Within DFT (r2SCAN), LiVO3 (C2/c) is found to have a mass per unit volume of 2.73 g cm⁻³, an E_compound − E_competing phases of -7 meV atom⁻¹ and an atomization energy per atom of 5.48 eV per atom. In the lab, it shows a density of 3.0005 g/cm³ (monoclinic).
Within DFT (r2SCAN), BaIr4Bi12 (Im-3) is found to have a mass per unit volume of 11.92 g cm⁻³, an E_compound − E_competing phases of 3 meV atom⁻¹, an atomization energy per atom of 3.60 eV per atom and a D(E_F) of 0.41 per eV per atom.
Ta₃Ru₅B₂ (P4/mbm) was studied in DFT (r2SCAN), where its mass per unit volume equals 13.44 g cm⁻³, its E_compound − E_competing phases equals -57 meV atom⁻¹, its atomization energy per atom equals 7.36 eV per atom and its D(E_F) equals 0.12 per eV per atom.
Within DFT (r2SCAN), B-tantalum pentoxide is found to have a mass per unit volume of 8.75 g cm⁻³, an E_compound − E_competing phases of -112 meV atom⁻¹ and an atomization energy per atom of 7.39 eV per atom. Experimentally, Ta2O5 (rhombic) has a density of 8.2 g/cm³ and a cohesive energy of 7.1745 eV per atom (0 K).
Al₁₄Sb₁₇ (R3m) was studied in r2SCAN+rVV10, where its mass per unit volume equals 4.39 g cm⁻³, its E_compound − E_competing phases equals 39 meV atom⁻¹ and its atomization energy per atom equals 3.40 eV per atom.
Within DFT (r2SCAN), Mo₂Pt (P-1) (no spin) is found to have a mass per unit volume of 13.77 g cm⁻³, an atomization energy per atom of 5.73 eV per atom and a D(E_F) of 0.68 per eV per atom.
Within DFT (r2SCAN), tungsten trioxide (Amm2) is found to have a mass per unit volume of 6.89 g cm⁻³, an E_compound − E_competing phases of 12 meV atom⁻¹ and an atomization energy per atom of 6.42 eV per atom. When WO3 (P21/c) is measured, the density is 7.16 g/cm³ (crystalline, approximate) and the cohesive energy is 2439.8 kJ/mol (enthalpy of atomisation at 298.15 K).
K2NaNbF6 (I4/m) was studied in DFT (r2SCAN), where its mass per unit volume equals 3.34 g cm⁻³, its E_compound − E_competing phases equals 40 meV atom⁻¹ and its atomization energy per atom equals 4.49 eV per atom.
Li3Ag4CuCd4In8S20 (I-4) was studied in DFT (r2SCAN), where its mass per unit volume equals 4.38 g cm⁻³, its E_compound − E_competing phases equals 26 meV atom⁻¹ and its atomization energy per atom equals 3.34 eV per atom.
Ni₂RhGe₃ (Cmmm) was studied in DFT (r2SCAN), where its mass per unit volume equals 8.18 g cm⁻³, its atomization energy per atom equals 4.62 eV per atom and its D(E_F) equals 0.622 per eV per atom.
Ta₇Se₂S (Cm) was studied in r2SCAN+rVV10, where its mass per unit volume equals 13.36 g cm⁻³, its E_compound − E_competing phases equals 48 meV atom⁻¹, its atomization energy per atom equals 7.19 eV per atom and its D(E_F) equals 0.46 per eV per atom.
CsTh₂As₂P (P-3m1) was studied in r2SCAN+rVV10, where its mass per unit volume equals 6.74 g cm⁻³, its E_compound − E_competing phases equals 31 meV atom⁻¹ and its atomization energy per atom equals 5.16 eV per atom.
Ru₃Ir (Pm-3m) was studied in DFT (r2SCAN), where its mass per unit volume equals 15.02 g cm⁻³, its E_compound − E_competing phases equals 83 meV atom⁻¹, its atomization energy per atom equals 6.48 eV per atom and its D(E_F) equals 0.83 per eV per atom.
Li₆PbZnF₁₂ (R-3) was studied in r2SCAN+rVV10, where its mass per unit volume equals 4.06 g cm⁻³, its E_compound − E_competing phases equals 82 meV atom⁻¹ and its atomization energy per atom equals 4.03 eV per atom.
Within DFT (r2SCAN), HfTaPd₆ (P6₃/mmc) is found to have a mass per unit volume of 13.37 g cm⁻³, an E_compound − E_competing phases of 29 meV atom⁻¹, an atomization energy per atom of 5.52 eV per atom and a D(E_F) of 0.30 per eV per atom.
Sc₃SnB₅ (P-6m2) was studied in DFT-PBEsol, where its mass per unit volume equals 4.73 g cm⁻³, its E_compound − E_competing phases equals 37 meV atom⁻¹ and its D(E_F) equals 0.38 per eV per atom.